First-principles data

NpCoGe2 [Cmcm] was studied in r2SCAN, where its field gradient Vzz (Co) equals -0.64 ×10²¹ V/m², its field gradient's asymmetry (Co) equals 0.23, its quadrupole coupling size (Co) equals 6.53 MHz and its highest NQR line (Co) equals 1.39 MHz.